Computed values

With r2SCAN meta-GGA, we obtain for L10 AgAu (remark: doubtful: it includes the strain energy of another functional's geometry) an enthalpy of mixing ΔH<sub>mix</sub> with respect to pure Fm-3m silver and Fm-3m gold of -77.45 meV per atom.